Computed values

[r²SCAN] O vacancy with added H and OH near the interface of HfO2/SiO2 on Si(001), depth 0.1 Å into a-SiO₂ above interface 1, the upper Si(001) face (remark: one site in one model; one charge is only metastable; a lower structure may be missing; the same calculation in HSE06 missed its lab check): transition level above valence band of Si (+2/+1) = -0.07 eV, transition level above valence band of Si (+2/0) = -0.42 eV, transition level above valence band of Si (+1/0) = -0.77 eV
[TASK] near-interfacial Se_Si defect with H incorporated in SiO₂-on-Si(001), 3.7 Å from interface 1 on the Si side (remark: one site in one model; one charge is only metastable; the same calculation in HSE06 missed its lab check): transition level above valence band of Si (+1/0) = 1.02 eV, transition level above valence band of Si (0/-1) = 1.08 eV
[r²SCAN] near-interface Si vacancy in HfO₂/Si(001), 8.5 Å into the Si from interface 2, the lower (001) face of Si against HfO2, at a site bonded to 4 Si (remark: one site in one model; a nearby site is lower; a lower state of another sort isn't counted; the same calculation in HSE06 missed its lab check): transition level above valence band of Si (+1/0) = 0.03 eV
[HSE] O_i in the interfacial region of Si₂N₂O on Si(001), 0.3 Å on the Si side of interface 2, coordinated by 2 Si at charge 0 and by 2 Si at charge -2 (remark: one site in one model; one charge is only metastable; its rebonding leaves an atom further out short of a bond; the defect moves or rebonds away from this site; this method missed its lab check): transition level above valence band of Si (0/-1) = 2.54 eV, transition level below conduction band of Si (0/-1) = -1.41 eV, transition level above valence band of amorphous Si2N2O (0/-1) = 4.32 eV, transition level below conduction band of amorphous Si2N2O (0/-1) = 0.69 eV
[HSE] near-interface V_O in a Hf₀.₅Zr₀.₅O₂/SiO₂/Si(001) heterostructure, 0.2 Å into the Si from interface 4, the lower (001) face of Si against SiO2, at a site bonded to 2 Si (remark: one site in one model; one charge is only metastable; this method missed its lab check): transition level above valence band of Si (-1/-2) = 1.30 eV, transition level below conduction band of Si (-1/-2) = -0.17 eV, transition level above valence band of amorphous Hf0.5Zr0.5O2 (-1/-2) = 4.59 eV, transition level below conduction band of amorphous Hf0.5Zr0.5O2 (-1/-2) = 0.72 eV, transition level above valence band of amorphous SiO2 (-1/-2) = 5.07 eV, transition level below conduction band of amorphous SiO2 (-1/-2) = 2.40 eV
[HSE] B on Si's site with added H near the interface of Si4O5N2 on Si(001), 7.7 Å into the Si from interface 1 (remark: one site in one model; one charge is only metastable; this method missed its lab check): transition level above valence band of Si (0/-1) = 1.35 eV
[HISS] H_i in the interfacial region of Al₂O₃ on Si(001), 0.5 Å into the amorphous Al2O3 from interface 1, the upper (001) face of Si against Al2O3, bonded to 1 O at charge +1, bonded to 1 Al at charge -1 (remark: one site in one model; a metastable level in HSE06; its rebonding leaves an atom further out short of a bond; its depth differs with its charge; the same calculation in HSE06 missed its lab check): transition level above valence band of Si (+1/0) = 1.31 eV